First-principles data

reaction Si2H6* → 2 SiH3* on Ni/Si-terminated NiSi(111) precovered with 1.9 Me-amd per nm², 1.54 nm² cell, Me-amd: N,N'-dimethylacetamidinate by r2SCAN+rVV10//rev-vdW-DF2 (remark: the same calculation in rev-vdW-DF2 missed its lab check on clean surfaces' barriers; the layer rearranges into a higher form than its reference, and a lower one may exist; the search may have missed a lower arrangement of the layer; the barrier may be far too high, as the top wasn't joined to the reactant; getting through the layer probably has a higher barrier; no saddle, as the path falls straight to the products) => maximum energy along the proposed path relative to the separately adsorbed products 1.20 eV